Computed values

C in Fd-3m, Hg on C's site, in its lowest form at each charge; HSE (remark: the spin is unsure); relaxation volume ΔV_rel of the 0 charge state: 16.5 Å³; minimum dE_f/dε over defect orientations for biaxial tensile strain in the (001) plane, charge state 0: -914 meV/%; maximum dE_f/dε over defect orientations for biaxial tensile strain in the (001) plane, charge state 0: -823 meV/%; minimum ∂E_form/∂ε over orientations, uniaxial tension along [110] with lateral relaxation, charge state 0: -533 meV/%; rate of change of the formation energy with uniaxial-stress tensile strain along [110], q = 0, highest value over orientations: -373 meV/%
polar orthorhombic (Pca21) HfO2, clamped to the polar phase's (001) plane at +3% biaxial strain, in its own lowest orientation; HSE06 on r2SCAN+rVV10 geometries (remark: not checked against measurements); energy difference from the polar Pca2_1 film, E − E_film(Pca2_1): -20.0 meV per formula unit
a shorted capacitor of polar (Pca21) Hf0.5Zr0.5O2 (111) between Ru(0001) electrodes, 6 cation planes thick, ordered alloy, hcp Ru strained to fit the film, abrupt single-domain model, polarization counted from cubic fluorite, with 1/2 O removed and 1/2 N added for each outermost cation at its top interface, polarized toward the top interface; r2SCAN+rVV10 (remark: not checked against measurements); out-of-plane electric field in the film (negative when opposite to the polarization): -1.1 MV/cm
Hf6PtAl2 in P-62m, r2SCAN lattice parameters and atomic positions; r2SCAN + Boltzmann transport with a constant mean free path (remark: this method missed its lab check; so anisotropic that a polycrystal's value can lie far from the mean); single-band carrier concentration at 295 K from the absolute value of the mean R_H: 1.44 ×10²² cm⁻³; ratio of Hall mobility to mean free path (in nm) at 295 K: 2.98 cm² V⁻¹ s⁻¹
the gas-phase dissociative ionization e⁻ + SiF3(NEtMe) → SiF2(NEtMe) + F⁺ + 2 e⁻; ωB97M-V//ωB97X-D3(BJ) (remark: not checked against measurements); 0 K thermochemical limit for the reaction: 24.44 eV
Pca2_1 Hf0.5Zr0.5O2(001) ferroelectric capacitor with Si-terminated MoSi2(001) electrodes under short-circuit boundary conditions, 8 cation planes thick, ordered alloy, tetragonal MoSi2 strained to fit the film, abrupt single-domain model, polarization counted from cubic fluorite, polarized from bottom to top, with one O moved from the film's outermost layer into the electrode at the bottom interface, one per 53 Å², neutral cell, planes counted from the interface that the polarization points away from; r2SCAN+rVV10 (remark: not checked against measurements); cation ⟨q_Bader⟩ in cation layer 1: 2.51 e; cation ⟨q_Bader⟩ in cation layer 2: 2.67 e; cation ⟨q_Bader⟩ in cation layer 3: 2.67 e; cation ⟨q_Bader⟩ in cation layer 4: 2.67 e; cation ⟨q_Bader⟩ in cation layer 5: 2.67 e; cation ⟨q_Bader⟩ in cation layer 6: 2.67 e
4H-SiC, interstitial Ti, 4H polytype, charge 0, spin 1, about Cs symmetry, nucleus: Ti with 6 C at 2.13 to 2.36 Å and 6 Si at 2.20 to 2.46 Å, part of the defect and with the most spin; DD-PBE0 on HSE06 geometries (remark: not checked against measurements; the ground state is unsure); e²qQ/h of ⁴⁷Ti: 17.1 MHz
reaction SiH4* + Cl* → SiH3* + HCl* on Co/Si-terminated CoSi(100) precovered with 8.5 Cl per nm², 1.17 nm² surface supercell; harmonic transition-state theory on r2SCAN+rVV10//rev-vdW-DF2 (remark: the same calculation in rev-vdW-DF2 missed its lab check on clean surfaces' barriers; the surface itself rearranges; the layer rearranges into a higher form than its reference, and a lower one may exist; the barrier may be too high, as the path starts above the reactants' lowest state; the slab's lower magnetic state isn't used); base-10 logarithm of the per-site forward rate constant in s⁻¹ at 200 °C and unit coverages: -9.2; base-10 logarithm of the per-site forward rate constant in s⁻¹ at 300 °C and unit coverages: -5.8; base-10 logarithm of the per-site forward rate constant in s⁻¹ at 400 °C and unit coverages: -3.5
gas-phase reaction Zn(NEtMe)2 → Zn(NEtMe) + NEtMe; PBE0-D3(BJ); d_reactant(Zn-N), leaving ligand: 1.795 Å; cumulative Wiberg-Mayer bond order of the leaving ligand to the remaining fragment: 0.53; relaxed force constant of the breaking bond: 357 N/m; sum of Bader atomic charges over the leaving ligand in the reactant: -0.53 e; vertical bond dissociation energy, electronic energy only: 298 kJ mol⁻¹
gaseous BCl(AsH3), name: (arsine)chloroboron; binary-encounter-Bethe (BEB) theory on Hartree-Fock orbitals with an ωB97M-V threshold (remark: not checked against measurements); Maxwellian EII rate coefficient at kT_e = 2 eV: 3.8e-16 m³/s; Maxwellian EII rate coefficient at kT_e = 3 eV: 2.9e-15 m³/s; Maxwellian EII rate coefficient at kT_e = 5 eV: 1.7e-14 m³/s; Maxwellian EII rate coefficient at kT_e = 10 eV: 8.2e-14 m³/s
loss of O⁺ from gas-phase RuO2F⁺ leaving neutral RuOF; ωB97M-V//ωB97X-D3(BJ) (remark: not checked against measurements; the double hybrid and the other functionals disagree; a ground state's spin is unsure); dissociation energy at 0 K: 7.10 eV
rutile TiO2 with 2 Ti replaced by Al and 1 oxygen vacancy in a supercell of 8 formula units, single-domain epitaxial (001) film at 0 K, biaxial strain of +2%, fixed cell, most stable of the arrangements tested, Cm phase, ideal rutile frame with a ≤ b; GGA-PBEsol (remark: the same calculation in r2SCAN+rVV10 missed its lab check; the cell is polar, so this may be a frozen ferroelectric's response; undoped rutile TiO2 comes out much too soft); static relative permittivity ε_r (lowest principal value): 22.8; intermediate principal component of the diagonalized static dielectric tensor: 34.5; static dielectric constant κ along the highest-permittivity principal axis: 87.9
Tb-doped tetragonal (P42/nmc) HfO2 with Tb on 12.5% of cation sites and compensating vacancies on 3.12% of O sites, cell and ions relaxed to zero stress, single Hf28Tb4O62 SQS cell; r2SCAN+rVV10 (remark: not checked against measurements; the tetragonal cell is distorted, and is tetragonal only on average); shortest pseudocubic lattice parameter: 5.110 Å; intermediate edge length of the pseudocubic cell: 5.113 Å; pseudocubic long-axis length: 5.133 Å
transition state of the gas-phase silylation Ir(EtCp)(cod) + SiH4 → Ir(SiH3)(cod) + EtCpH, singlet path, step 1 of 2; EtCpH: 1-ethylcyclopentadiene, cod: 1,5-cyclooctadiene; ωB97X-D3(BJ); hydrogen–carbon distance for the bond that the reaction forms: 2.56 Å; H-C Mayer bond order (bond formed by the reaction): 0.00
interstitial O2 molecule in 10:1:1 amorphous In-Ga-Zn oxide (ratio In:Ga:Zn); r²SCAN (remark: a learned potential made the glass; not checked against measurements, and a related check on crystals missed); site-to-site spread (1σ) in the 0/-2 transition level for sites next to voids: 0.19 eV; site-to-site spread (1σ) in the 0/-1 transition level for sites next to voids: 0.12 eV; site-to-site spread (1σ) in the -1/-2 transition level for sites next to voids: 0.33 eV
free-standing (100) slab of antipolar orthorhombic (Pbca) ZrO2 with 3 cation layers, Miller indices referred to a 10.1 × 5.3 × 5.1 Å cell, clean surface; PBEsol on r2SCAN+rVV10 geometries (remark: not checked against measurements; it may have no barrier to the lower form; only metastable); surface energy per unit area (mean of both faces): 2.01 J/m2; relative energy with the bulk monoclinic (P21/c) phase set to zero: 1161.2 meV per cation; absolute electrostatic potential energy difference between the vacuum regions on either side of the slab: 0.32 eV
Co_5/MgO(100) (clean surface), minimum-energy configuration found, non-reacted with the surface; r2SCAN+rVV10 (remark: this method missed its lab check); binding energy per atom relative to isolated adatoms (positive = bound): 1.23 eV; adatom detachment energy (one atom, final state an isolated adatom): 2.00 eV; binding energy per atom relative to free atoms (positive = bound): 2.83 eV; E_frag (3 + 2 atoms, fragments adsorbed): 2.96 eV
clean Si(001)-2×1 with a single As atom immediately beneath the site, reaction SiH4(g) → SiH3* + H* (dissociative adsorption) at the two atoms of one dimer (bare Si and bare Si), surface cell area 2.36 nm²; transition-state theory on HSE06-D3(BJ)//r2SCAN+rVV10 (remark: r2SCAN+rVV10 missed its lab check on barriers; its electronic state is in doubt); base-10 logarithm of the per-site rate (s⁻¹, per free site) of barrier crossing from the gas at 1 Torr and 400 °C: 2.8; base-10 logarithm of the per-site rate (s⁻¹, per free site) of barrier crossing from the gas at 1 Torr and 600 °C: 2.9; base-10 logarithm of the per-site rate (s⁻¹, per free site) of barrier crossing from the gas at 1 Torr and 800 °C: 3.0; base-10 logarithm of the per-site rate (s⁻¹, per free site) of barrier crossing from the gas at 1 Torr and 1000 °C: 3.0; log k (base 10, s⁻¹) referenced to the adsorbed state, T = 400 °C: 9.2; log k (base 10, s⁻¹) referenced to the adsorbed state, T = 600 °C: 10.0
the reaction SiH2I2* → SiH2I* + I* on Si-terminated tetragonal MoSi2(112) precovered with 12.1 O per nm², 1.24 nm² cell; RPBE//rev-vdW-DF2 (remark: the surface itself rearranges; the layer has a lower arrangement that the search missed; the barrier may be too high, as the path starts above the reactants' lowest state; the layer rearranges into a higher form than its reference, and a lower one may exist; may include a further rebuilding of the surface); reverse activation energy relative to the separately adsorbed products: 3.60 eV
an isolated pair of neutral Kr and Re atoms, lowest electronic state found, classical scattering by the repulsive part of the potential, by centre-of-mass energy; scalar-relativistic ωB97M-V (remark: not checked against measurements); diffusion cross-section Q⁽¹⁾ at E = 100 eV: 5.08 Å²; diffusion cross-section Q⁽¹⁾ at E = 300 eV: 3.24 Å²; diffusion cross-section Q⁽¹⁾ at E = 1000 eV: 1.82 Å²; diffusion cross-section Q⁽¹⁾ at E = 3000 eV: 1.00 Å²
amorphous Ga2O3 (a-Ga2O3), Ga atom (bonded to 5 O; to 6 O without the defect; 2.22 Å from the defect) at an O vacancy holding one H (charge +1; as H on metal; the missing O was bonded to 4 Ga; nearest metals Ga at 1.8 Å, Ga at 2.1 Å, Ga at 2.2 Å, Ga at 2.3 Å and Ga at 3.4 Å); LAK on r2SCAN geometries (remark: such values missed their lab check; a learned potential made the glass); C_Q (e²qQ/h) of ⁷¹Ga: -17.8 MHz
Rh(cyclo[CH2CH2CHCHCH2CHCHCH])(EtCp) adsorbed on Rh(211); rev-vdW-DF2 (remark: some starts fell apart, so it may be short-lived); adsorbate net charge from Bader charge analysis: -0.26 e; Δφ on adsorption at 1.78 nm² per adsorbate: -0.90 eV; upper end of the adsorbate's harmonic vibrational spectrum: 3017 cm-1
Ga–P oxidation by Br2(aq) in GaP modeled as the Ga(OH)2(H2O)-PH2 cluster, 3 extra explicit H2O, [etchant] = 1 M, multistep oxidation pathway; PBE0-D3(BJ)/SMD//B3LYP-D4 (remark: this method missed its lab check; the change with temperature is unreliable; rough, as its top isn't a saddle; the metal has fewer neighbors than in many solids, so may react far more easily than its film; the metal may hold too few waters; ωB97M-V's barriers on metals are below measured ones); log10 of the pseudo-first-order Eyring rate constant per bond in s⁻¹ at 80 °C and 1 mol/L etchant: 10.9
(2×1)-reconstructed Si(100) surface with each dimer atom capped by a single Cl, etch step (*Si)2SiCl2 + HF(g) → (*Si)SiCl2F + *SiH (HF breaking the Si-Si back bond; once the site has reacted with 1 Cl2), 1.18 nm² supercell; transition-state theory on rev-vdW-DF2//r2SCAN+rVV10 (remark: r2SCAN+rVV10 missed its lab check on barriers; includes the strain of a crowded layer); log10 reaction rate (s⁻¹ per free site, from gas, 1 Torr, 25 °C): -13.6; log10 reaction rate (s⁻¹ per free site, from gas, 1 Torr, 250 °C): -6.7; log10 reaction rate (s⁻¹ per free site, from gas, 1 Torr, 600 °C): -3.0; decadic logarithm of the barrier-crossing rate constant in s⁻¹ from the adsorbed state at 25 °C: -6.8